DFT results

Q: What does DFT-LDA give for a (110) thin film of AuAg₆Zn₂ (around 11 Å in thickness, indices relative to the ordered structure's axes, outermost Ag exchanged for In)?
A: The density of states within about 0.2 eV of the Fermi level is 0.317 states/eV per atom.

Task: estimate the r2SCAN+SOC result for the (001) face of Ca₂W₂N₅ (C2/m) (11.4 Å thick layer).
Answer: density of states within about 0.2 eV of the Fermi level 0.246 states/eV per atom

Q: What does HSE06 hybrid DFT give for LaNi₂GeSb (P4/nmm)?
A: The density of states within about 0.2 eV of the Fermi level is 0.336 states/eV per atom.

Task: estimate the WC result for a (001) thin film of Ta₃GeSi₅ (~13 Å thick ({0001} of the parent hexagonal lattice)).
Answer: density of states within about 0.2 eV of the Fermi level 0.633 states/eV per atom

Q: What does r2SCAN meta-GGA give for the (101̄0) face of BaRhPt₂Ga₄ (R3̄m) (4.9 Å thick layer)?
A: The density of states within about 0.2 eV of the Fermi level is 0.426 states/eV per atom.

Task: estimate the BEEF-vdW result for the (110) surface of LaAuIn (Pnma) (8.1 Å film).
Answer: density of states within about 0.2 eV of the Fermi level 0.681 states/eV per atom

Q: What does GGA-PBEsol give for the (100) face of Np₂Rh₂In (P4/mbm) (11.2 Å thick layer)?
A: The density of states within about 0.2 eV of the Fermi level is 2.739 states/eV per atom, the spin polarisation near the Fermi level is 75.06 % and the largest spin moment on one atom is 3.419 μB.

Task: estimate the optB86b-vdW+SOC result for the (110) face of CoV (Pm3̄m) (8.1 Å thick layer).
Answer: density of states within about 0.2 eV of the Fermi level 1.203 states/eV per atom, largest spin moment on one atom 1.184 μB and largest orbital moment on one atom, in size 0.044 μB

Task: estimate the r2SCAN meta-GGA result for a (100) thin film of Mg₄PdAl (~10 Å thick) (remark: doubtful).
Answer: density of states within about 0.2 eV of the Fermi level 0.423 states/eV per atom

Q: What does r2SCAN meta-GGA give for the (110) face of Ta₂Nb₅ (I4/mmm) (11.6 Å thick layer)?
A: The density of states within about 0.2 eV of the Fermi level is 1.357 states/eV per atom.

Task: estimate the HSE06 hybrid DFT result for the (001) surface of Ni2SeTe2 (P-1) (9.9 Å film).
Answer: density of states within about 0.2 eV of the Fermi level 0.367 states/eV per atom

Q: What does r2SCAN meta-GGA give for the (11-20) surface of LaPdGaAl (R3m) (8.5 Å film)?
A: The density of states within about 0.2 eV of the Fermi level is 0.724 states/eV per atom.

Q: What does HSE06 hybrid DFT give for the (001) surface of Ti2TaCo3 (Imma) (5.9 Å film)?
A: The density of states within about 0.2 eV of the Fermi level is 0.580 states/eV per atom.

Q: What does MGGAC give for Ba₂CaReO₆ (I4/m)?
A: The density of states within about 0.2 eV of the Fermi level is 0.516 states/eV per atom.

Task: estimate the LDA (VWN) result for the (110) face of NbPd₂ (I4/mmm) (11.8 Å thick layer).
Answer: density of states within about 0.2 eV of the Fermi level 0.775 states/eV per atom

Task: estimate the HSE06 hybrid DFT result for the (110) surface of IrNi5 (C2/m) (12.8 Å film) (remark: doubtful: the cells may be in different spin or electronic states, so their differences needn't come from the stated change).
Answer: density of states within about 0.2 eV of the Fermi level 0.240 states/eV per atom, spin polarisation near the Fermi level -11.79 % and largest spin moment on one atom 1.222 μB